First-principles data

Within vdW-DF, a W dopant on a Ti site (WTi) (site 1 of 3) in trigonal NbTi5C6 (space group P-3m1, trigonal) (1 of 20 replaced) is found to have a N(E) within ~0.4 eV of EF of 0.261 states/eV per atom.
Within PET-OMAD-S (machine-learned potential), orthorhombic Mg2Rh3Si (space group Cmmm, orthorhombic) is found to have a mean atomic volume of 13.7 Å³/atom.
A sheet of BaBi2O4 (space group R-3m) (3 layers) was studied in TASK, where its hole eff. mass (directional harmonic avg.) equals 0.810 m₀.
orthorhombic FeCo3Ge (space group Cmcm, orthorhombic) was studied in r2SCAN (remark: without LO-TO splitting), where its highest phonon wavenumber at q = 0 (without LO–TO splitting) equals 292 cm-1.